- BiTi electrode on a-SiO2: r²SCAN with HSE06 band edges (remark: a learned potential made the glass; doubtful) Schottky barrier height for holes 4.971 eV
- crystalline WZrN2 electrode on a-Al2O3: r²SCAN with HSE06 band edges (remark: a learned potential made the glass; doubtful) Schottky barrier height for holes 3.855 eV
- Cr3Lu electrode on a-HfO2: r²SCAN with HSE06 band edges (remark: a learned potential made the glass; doubtful) Schottky barrier height for holes 4.463 eV
- Co3Rh electrode on a-HfO2: r²SCAN with HSE06 band edges (remark: a learned potential made the glass; doubtful) Schottky barrier height for holes 3.536 eV